[r2SCAN+U] Cu₆NbO₈ (space group #22): states at the Fermi level = 0.049 per eV per atom
[r2SCAN+rVV10] Ba₂H₂Po (space group #139): energy above hull = 0.0 meV/atom, cohesive energy = 3.47 eV/atom, density = 5.89 g/cm³, formation energy with spin-orbit coupling = -1.118 eV/atom
[DFT-r2SCAN] ZrMnAl₅ (space group #123): largest spin moment within a sphere = 2.26 μB
[DFT-r2SCAN] LiPt₃B (space group #189) (remark: metallic, and in good metals electrons carry most of the heat): bulk over shear modulus = 3.68, longitudinal sound speed = 4.28 km/s, transverse sound speed = 1.91 km/s, mean sound speed = 2.15 km/s, Debye temperature = 267 K, minimum lattice thermal conductivity = 0.78 W/(m K)
[DFT-r2SCAN] HfCoZn₃ (space group #11): resistivity times mean free path along worst axis = 26.2 ×10⁻¹⁶ Ω m²
[r2SCAN shifted to the HSE06 gap] Ba₂MgF₆ (space group #14): refractive index at 589 nm (at 25° from c) = 1.47, refractive index at 589 nm (at 57° from a) = 1.48, refractive index at 589 nm (along b) = 1.48
[DFT-r2SCAN] CrN (space group #194): mean Bader basin volume (Cr) = 7.6 Å³, mean Bader basin volume (N) = 10.1 Å³
[DFT-r2SCAN] Zr₆RuPd (space group #139): plasma frequency = 3.84 eV, rms Fermi velocity = 3.40 ×10⁵ m/s, resistivity times mean free path = 12.2 ×10⁻¹⁶ Ω m², lowest plasma frequency = 3.43 eV, highest plasma frequency = 4.03 eV, resistivity times mean free path along best axis = 11.0 ×10⁻¹⁶ Ω m²
[DFT-r2SCAN] CsRb2RuF6 (space group Pmmn): field gradient Vzz (Cs) = -12.8 ×10²¹ V/m², field gradient's asymmetry (Cs) = 0.50, quadrupole coupling size (Cs) = 1.06 MHz, highest NQR line (Cs) = 0.222 MHz, field gradient Vzz (Rb) = 4.24 ×10²¹ V/m², field gradient's asymmetry (Rb) = 0.39
[DFT-r2SCAN] Cs₃Ca₂CdF₉ (space group #164): electron density of states mass = 0.66 m_e, effective density of conduction states at 300 K = 1.3e+19 per cm³, distance to the next conduction band = 2.05 eV, hole mass = 7.4 m_e, hole density of states mass = 17 m_e, effective density of valence states at 300 K = 1.7e+21 per cm³
[DFT-r2SCAN] BaMgPdGa₂ (space group #44): field gradient Vzz (Ba) = -5.82 ×10²¹ V/m², field gradient's asymmetry (Ba) = 0.92, quadrupole coupling size (Ba) = 33.2 MHz, highest NQR line (Ba) = 18.8 MHz, field gradient Vzz (Mg) = 0.95 ×10²¹ V/m², field gradient's asymmetry (Mg) = 0.21
[DFT-HSE06] C₂H₂O₄ (space group #61): calculated least direct gap = 4.96 eV, calculated band gap with spin-orbit coupling = 4.96 eV
[DFT-r2SCAN] SrNiAl₉ (space group #194): mean Bader charge (Sr) = 1.31 e, mean Bader charge (Ni) = -4.26 e, mean Bader charge (Al) = 0.33 e
[DFT-r2SCAN] Ta₃Cr₈In (space group #156): resistivity times mean free path along worst axis = 23.5 ×10⁻¹⁶ Ω m²
[DFT-r2SCAN] CuCl-IV: nearest neighbours (Cu–Cl) = 2.33 Å
[r2SCAN+rVV10] C₁₃H₁₀AgF₃N₄O₃S (space group #2): field gradient Vzz (Ag) = -22.7 ×10²¹ V/m², field gradient's asymmetry (Ag) = 0.49, field gradient Vzz (S) = 2.86 ×10²¹ V/m², field gradient's asymmetry (S) = 0.21, quadrupole coupling size (S) = 4.79 MHz, highest NQR line (S) = 2.42 MHz